At the r2SCAN+rVV10 level, a supported In_4 cluster on a single layer of MoSe2 (most stable three-dimensional or standing geometry) shows a shortest In-In distance in the cluster of 2.78 Å, a nearest-neighbor distance to a surface Se atom of 2.90 Å, a total Bader charge of the cluster of 0.72 e, a total Hirshfeld spin moment of the cluster of 0.0 μB and an adhesion energy from a single-point free-cluster reference at the supported geometry (positive if bound) of 1.69 eV. According to r2SCAN+rVV10, an adsorbed In_6 cluster on the clean (001) surface of C54-type TiSi2 (minimum-energy surface-parallel geometry) (remark: the thin slab distorts; the surface is metastable, as it has a lower form) has a shortest In-In distance in the cluster of 2.92 Å, a nearest-neighbor distance to a surface Si atom of 2.69 Å, a total Bader charge of the cluster of 0.08 e, a total Hirshfeld spin moment of the cluster of 0.0 μB and an adhesion energy from a single-point free-cluster reference at the supported geometry (positive if bound) of 9.64 eV.